r2SCAN-D4//ωB97X-D3(BJ) gives H⁻ production by DEA to gas-phase NH₃ with NH₂ as the neutral fragment (remark: not checked against measurements) a reaction threshold energy from thermochemistry at 0 K of 3.68 eV.
B2GP-PLYP-D3(BJ)//ωB97X-D3(BJ) gives the gas-phase ion-pair formation e⁻ + GaHMeCl → GaHMe⁺ + Cl⁻ + e⁻ (remark: not checked against measurements) a reaction threshold energy from thermochemistry at 0 K of 7.49 eV.
r2SCAN-D4//ωB97X-D3(BJ) gives dissociative electron capture by gaseous SbF₄ to give SbF₃⁻ and atomic fluorine (remark: not checked against measurements) a reaction threshold energy from thermochemistry at 0 K of 0.85 eV.
r2SCAN-D4//ωB97X-D3(BJ) predicts that the gas-phase dissociative electron attachment e⁻ + InH(OH)2 → In(OH)2⁻ + H (remark: not checked against measurements) has a reaction threshold energy from thermochemistry at 0 K of 0.47 eV.
ωB97M-V//ωB97X-D3(BJ) gives Cl⁻ production by DEA to gas-phase SiF₂ClBr with SiF₂Br as the neutral fragment (remark: not checked against measurements) a reaction threshold energy from thermochemistry at 0 K of 1.34 eV.
B2GP-PLYP-D3(BJ)//ωB97X-D3(BJ) gives the gas-phase dissociative ionization e⁻ + Mg(OH)(OiPr) → Mg(OH)⁺ + OiPr + 2 e⁻ (remark: not checked against measurements) a reaction threshold energy from thermochemistry at 0 K of 11.58 eV.
r2SCAN-D4//ωB97X-D3(BJ) gives the gas-phase dissociative electron attachment e⁻ + TiCl3(OSiMe3) → TiCl3 + OSiMe3⁻ (remark: not checked against measurements) a reaction threshold energy from thermochemistry at 0 K of 2.16 eV.
ωB97M-V//ωB97X-D3(BJ) predicts that the gas-phase dissociative ionization e⁻ + Ca(O2CH) → Ca + O2CH⁺ (rearranged) + 2 e⁻ (remark: not checked against measurements) has a reaction threshold energy from thermochemistry at 0 K of 12.05 eV.
PBE0-D3(BJ)//ωB97X-D3(BJ) gives the gas-phase dissociative ionization e⁻ + InH2(SiMe3) → InH(SiMe3)⁺ + H + 2 e⁻ (remark: not checked against measurements) a reaction threshold energy from thermochemistry at 0 K of 8.50 eV.
r2SCAN-D4//ωB97X-D3(BJ) gives the gas-phase dissociative electron attachment e⁻ + TeEtCl → TeCl⁻ + C2H5 (remark: not checked against measurements) a reaction threshold energy from thermochemistry at 0 K of -0.27 eV.
r2SCAN-D4//ωB97X-D3(BJ) gives the gas-phase dissociative ionization e⁻ + ScCl3(NCMe) → ScCl3 + MeCN⁺ + 2 e⁻ (NCMe: acetonitrile) (remark: not checked against measurements) a reaction threshold energy from thermochemistry at 0 K of 13.06 eV.
r2SCAN-D4//ωB97X-D3(BJ) predicts that dissociative electron capture by gaseous FeI(CO) to give Fe(CO)⁻ and atomic iodine (remark: not checked against measurements) has a reaction threshold energy from thermochemistry at 0 K of 2.75 eV.